Computed values

| Formula | Case | Method | Remark | r(C···H) of the scissile bond in the transition structure [Å] | Imaginary frequency of the transition state (magnitude, rigid slab) [cm-1] | net atomic Bader charges summed over the adsorbate in the transition state [e] | ZPVE correction to the forward barrier height [eV] |
|---|---|---|---|---|---|---|---|
| reaction CH4* → CH3* + H* on Si-terminated tetragonal WSi2(112) precovered with 4.8 CH3 per nm² | in-plane cell area 1.24 nm² | rev-vdW-DF2 | - | 1.50 | 1392 | -0.42 | -0.13 |
| the reaction CH3CH(CH3)OH* → CH3CH(CH2)OH* + H* on Mo(110) precovered with 10.7 F per nm² | 1.12 nm² cell | rev-vdW-DF2 | the layer has a lower arrangement that the search missed; the layer rearranges into a higher form than its reference, and a lower one may exist | 1.60 | 953 | -0.22 | -0.17 |
| elementary step OC(O)CHC(O)O* + * → OC(O)CC(O)O* + H* on Pt(111) | - | rev-vdW-DF2 | - | 1.54 | 749 | -0.83 | -0.16 |
| CH3CH2CH3* → CH3CHCH3* + H* on Al/Cu-terminated η2-CuAl(001) (axes b < c < a) | - | rev-vdW-DF2 | - | 1.62 | 1082 | -0.61 | -0.18 |
| dissociation of adsorbed Ir(cod)(Cp) into adsorbed Ir(cyclo[CCH2CH2CHCHCH2CH2CH])(Cp) and adsorbed H on Ir(211) | cod: 1,5-cyclooctadiene | rev-vdW-DF2 | the barrier may be far too high, as the path may not begin at the reactant's lowest pose | 1.49 | 667 | 0.03 | -0.17 |
| reaction Ru(cymene)(tmm)* → Ru(cyclo[C(CH(CH3)2)CHCHC(CH2)CHCH])(tmm)* + H* on Ru(0001) precovered with 7.5 O per nm² | 1.59 nm² cell, cymene: p-cymene, tmm: trimethylenemethane | rev-vdW-DF2 | the barrier may be too high, as the path starts above the reactants' lowest state | 1.47 | 868 | 0.16 | -0.14 |
| reaction cyclo[C(CH2CH3)CH2CH2CHCH]* → EtCpH* + H* on Al/Ru-terminated RuAl(110) | EtCpH: 1-ethylcyclopentadiene | rev-vdW-DF2 | - | 1.53 | 628 | -0.65 | -0.11 |
| the reaction Ni(EtCp)2* → Ni(cyclo[C(CHCH3)CHCHCHCH])(EtCp)* + H* on Al/Ni-terminated NiAl(110) precovered with 21.9 Ni per nm² | 1.64 nm² cell | rev-vdW-DF2 | the program warned about an electronic state | 1.59 | 695 | 0.04 | -0.19 |
| elementary step CH2C(O)O* + * → CHC(O)O* + H* on Rh(100) | - | rev-vdW-DF2 | - | 1.59 | 786 | -0.71 | -0.15 |
| CH3CH2CH3_ads → CH3CH2CH2_ads + H_ads on silicon-terminated Mo5Si3(110) | - | rev-vdW-DF2 | - | 1.50 | 933 | -0.29 | -0.16 |